formula & space group & functional & remark & result \\
\hline
ScHI$_{2}$ & R3m & LDA+U & - & calculated smallest direct gap 2.148 eV \\
TiFePd$_{2}$ & I4/mmm & DFT-r2SCAN & doubtful & volume 14.3 Å³/atom \\